Computed values

An ordered monolayer of the carboxylic acid C5H10O2 (R-COOH → RCOO* + ½ H2, R = butyl) on bare Cu(111) surface (grafting density 3.64 molecules/nm², 1 per simulation cell) was studied in r²SCAN+rVV10 on rev-vdW-DF2 geometries (remark: not checked against measurements), where its reaction energy per molecule relative to the uncoated surface and gas-phase molecules (negative = favorable) equals -1.10 eV and its φ (uncoated substrate) equals 4.95 eV.
Within r²SCAN+rVV10 on rev-vdW-DF2 geometries, an ordered monolayer of the thiol C12H23F3S (R-SH → RS* + ½ H2, R = 12,12,12-trifluorododecyl) on bare Co(0001) (4.76 molecules per nm², 1 per cell) (remark: not checked against measurements) is found to have a reaction energy per molecule relative to the uncoated surface and gas-phase molecules (negative = favorable) of -2.70 eV and a φ (uncoated substrate) of 5.09 eV.
An ordered monolayer of the thiol C18H38S (R-SH → RS* + H*, R = octadecyl, H* on a surface anion) on bare rutile TiO2(110) (grafting density 5.23 molecules/nm², 2 per simulation cell) was studied in rev-vdW-DF2 (remark: not checked against measurements; sensitive to the slab's thickness; not every molecule is bonded to the surface; protons moved, so the layer isn't quite the equation's product), where its reaction energy per molecule relative to the uncoated surface and gas-phase molecules (negative = favorable) equals -2.08 eV and its area-normalised energy of reaction between the uncoated substrate and the vapour (negative when exothermic) equals -10.9 eV/nm².
An ordered monolayer of the phosphonic acid C8H19O3P (R-PO(OH)2 → RPO3H* + ½ H2, R = octyl) on adsorbate-free TiN(100) (grafting density 3.74 molecules/nm², 1 per simulation cell) was studied in r²SCAN+rVV10 on rev-vdW-DF2 geometries (remark: not checked against measurements), where its reaction energy per molecule relative to the uncoated surface and gas-phase molecules (negative = favorable) equals -3.99 eV and its φ (uncoated substrate) equals 2.80 eV.